Computed values

crystal; symmetry; method; result
gibbsite (Al(OH)₃); -; r2SCAN+rVV10; "in-plane conduction-band effective mass 0.47 m_0; m*_DOS (electrons) 0.46 m_0; effective density of states in the conduction band at room temperature 7.9e+18 per cm³; ΔE to next CB 1.60 eV; hole effective mass 12 m_0; in-plane hole mass 12 m_0"
AgCl₄F; C2/c; r2SCAN+rVV10; "in-plane conduction-band effective mass 1.1 m_0; m*_DOS (electrons) 1.9 m_0; effective density of states in the conduction band at room temperature 6.8e+19 per cm³; ΔE to next CB 0.47 eV; hole effective mass 3.1 m_0; in-plane hole mass 2.6 m_0"
ZnAs₂O₄; P2₁/c; r2SCAN+rVV10; "in-plane conduction-band effective mass 0.69 m_0; m*_DOS (electrons) 2.6 m_0; effective density of states in the conduction band at room temperature 1.1e+20 per cm³; ΔE to next CB 0.00 eV; hole effective mass 3.5 m_0; in-plane hole mass 3.4 m_0"
NaScGe₂Cl₈; P1̄; r2SCAN+rVV10; "in-plane conduction-band effective mass 2.0 m_0; m*_DOS (electrons) 2.9 m_0; effective density of states in the conduction band at room temperature 1.3e+20 per cm³; ΔE to next CB 0.12 eV; hole effective mass 1.5 m_0; in-plane hole mass 2.0 m_0"
C32H28CaO14PbS4; C2/m; r2SCAN+rVV10; "in-plane conduction-band effective mass 3.6 m_0; m*_DOS (electrons) 5.3 m_0; effective density of states in the conduction band at room temperature 3e+20 per cm³; ΔE to next CB 0.01 eV; hole effective mass 22 m_0; in-plane hole mass 15 m_0"
SnP₂O₆; Pbca; r2SCAN+rVV10; "in-plane conduction-band effective mass 0.86 m_0; m*_DOS (electrons) 0.85 m_0; effective density of states in the conduction band at room temperature 2e+19 per cm³; ΔE to next CB 0.12 eV; hole effective mass 5.1 m_0; in-plane hole mass 3.8 m_0"
TaMoS₄; Cm; r2SCAN+rVV10; "in-plane conduction-band effective mass 0.68 m_0; m*_DOS (electrons) 3.7 m_0; effective density of states in the conduction band at room temperature 1.8e+20 per cm³; energy separation to the next conduction band of the same spin 1.73 eV; hole effective mass 1.1 m_0; in-plane hole mass 0.72 m_0"
C₂H₁₀Co₂F₄N₂O₆P₂; C2/c; r2SCAN+rVV10; "in-plane conduction-band effective mass 46 m_0; m*_DOS (electrons) 20 m_0; effective density of states in the conduction band at room temperature 2.3e+21 per cm³; energy separation to the next conduction band of the same spin 0.00 eV; hole effective mass 30 m_0; in-plane hole mass 20 m_0"